Calculated properties

Calculations on a substitutional iron impurity at the boron site (Fe_B) in cubic BAs (F-43m, no. 216) (charge state q = 0, spin S = 1/2) with r2SCAN meta-GGA (remark: rough, as its spin state depends on the k-points) yield a distance of the iron atom from its nominal lattice position of 0.07 angstrom.